DFT results

At the ωB97M-V/SMD//B3LYP-D4 level, the aqueous cleavage of the Si-N bond of Si(NHSiH3)2(NH2)-NHSiH3 (a cluster model of silicon nitride) by H3PO4 (3 further explicit waters, etchant at 1 mol/L, associative path) (remark: this method missed its lab check; ωB97M-V's Si-N barriers are far below those from measured etch rates) shows a Gibbs free energy barrier at 25 °C (largest rise from the reactants or any preceding minimum) of 29.9 kJ/mol, a log₁₀(k_TST/s⁻¹) per bond (25 °C, [etchant] = 1 M) of 7.6 and a log k2 (Eyring, per bond, k2 in M⁻¹ s⁻¹, 25 °C, infinite dilution) of 9.4.